At the DFT (PBEsol) level, La2MnAlO6 (space group P4/mmm) (at 10 GPa) (remark: doubtful) shows a largest local spin magnetic moment μ_spin of 2.995 Bohr magnetons.

According to DFT (r2SCAN), Sn₃CaBa₂O₉ (space group P-3m1) (in the unit cell of Ba₂CaTi₃O₉) (remark: doubtful) has a mh* (harmonic average over directions) of 0.982 m_0.

According to PBEsol+D3, In3GaTeSe3 (space group Pm) (-2.25% biaxial strain in the (001) plane) has a mh* (harmonic average over directions) of 0.223 m_0.

When TlCl (Pm-3m) is measured, the band gap is 3.22 eV (indirect). At the GW (G0W0 from PBE) level, TlCl (space group Fm-3m) shows a calculated Eg of 3.94 eV.

At the DFT (PBEsol) level, GaInCu₂O₄ (space group P2/m) (remark: without LO-TO splitting) shows an ω_max(Γ) of 679 cm-1.

According to SevenNet-l3i5 (machine-learned potential), LaYNb2O8 (space group C2) (remark: without LO-TO splitting) has an ω_max(Γ) of 773 cm-1.

At the DFT (PBEsol) level, ordered Ba₀.₇₅Sr₀.₂₅Te (space group Pm-3m) (+2% [110] uniaxial strain) shows an average electron effective mass of 0.35 m_0.

At the DFT-LDA level, ZnCuO₂ (space group P3m1) shows a volume of 11.2 Å3/atom.